First-principles data

1. a-InGaO (In:Ga = 1:5), Ga atom (neighbours O at 1.85, 1.86, 1.89, 1.91 and 2.05 Å; nearest metal Ga at 2.79 Å; 2.59 Å from the defect) at interstitial H (charge +1; as a hydroxyl; nearest metals Ga at 2.3 Å, Ga at 2.6 Å, Ga at 2.8 Å, Ga at 2.8 Å and Ga at 2.8 Å): r²SCAN (remark: such values missed their lab check; a learned potential made the glass) C_Q (e²qQ/h) of ⁷¹Ga -5.1 MHz, electric-field-gradient (EFG) asymmetry η 0.44
2. a-GaZnO (Ga:Zn = 2:1), Ga atom (with a share of the trapped electrons; neighbours O at 1.87, 1.89 and 1.97 Å; nearest metal Ga at 2.43 Å; 3.09 Å from the defect) at interstitial H (charge -1; as a hydroxyl; nearest metals Ga at 2.5 Å, Ga at 2.5 Å, Ga at 2.6 Å, Ga at 3.0 Å and Ga at 3.1 Å): HSE06 on r2SCAN geometries (remark: such values missed their lab check; a learned potential made the glass; metals trap two of the electrons; includes a lasting rearrangement of the glass; the sign means little, as η is near 1) C_Q (e²qQ/h) of ⁷¹Ga 24.0 MHz, electric-field-gradient (EFG) asymmetry η 0.87
3. amorphous In-Ga-Zn oxide (In:Ga:Zn = 1:4:1), Ga atom (with a share of the trapped electrons; neighbours O at 1.87, 1.93 and 2.01 Å; nearest metal In at 2.56 Å; 3.28 Å from the defect) at interstitial H (charge -1; as a hydroxyl; nearest metals In at 2.4 Å, Ga at 2.5 Å, Ga at 2.7 Å, In at 2.8 Å and In at 2.8 Å): LAK on r2SCAN geometries (remark: such values missed their lab check; a learned potential made the glass; metals trap two of the electrons, and in HSE06 such forms are almost never as stable as charge +1; includes a lasting rearrangement of the glass) C_Q (e²qQ/h) of ⁷¹Ga -32.2 MHz, electric-field-gradient (EFG) asymmetry η 0.09
4. a-GaZnO (Ga:Zn = 5:1), Ga atom (bonded to 4 O; 2.48 Å from the defect) at interstitial H (charge -1; as a hydroxyl; nearest metals Ga at 2.4 Å, Ga at 2.5 Å, Ga at 2.5 Å, Ga at 2.6 Å and Zn at 2.6 Å): LAK on r2SCAN geometries (remark: such values missed their lab check; a learned potential made the glass; metals trap two of the electrons; includes a lasting rearrangement of the glass; the sign means little, as η is near 1) C_Q (e²qQ/h) of ⁷¹Ga 13.0 MHz
5. a-InGaO (In:Ga = 1:2), Ga atom (bonded to 4 O at 1.81 to 1.89 Å), defect-free, melt-quenched sample 6: LAK on r2SCAN geometries (remark: such values missed their lab check; a learned potential made the glass) C_Q (e²qQ/h) of ⁷¹Ga 20.3 MHz
6. a-InGaZnO (In:Ga:Zn = 2:3:1), Ga atom (bonded to 4 O; 3.54 Å from the defect) at an O vacancy with one H 3.0 Å away (charge -1; as H on metal; the missing O was bonded to 2 Ga and 1 Zn; the metals nearest to the vacant site are Zn at 1.8 Å, In at 2.0 Å, In at 2.5 Å, Ga at 3.3 Å and Ga at 3.5 Å): LAK on r2SCAN geometries (remark: such values missed their lab check; a learned potential made the glass; metals trap two of the electrons, and in HSE06 such forms are almost never as stable as charge +1; includes a lasting rearrangement of the glass) C_Q (e²qQ/h) of ⁷¹Ga 12.0 MHz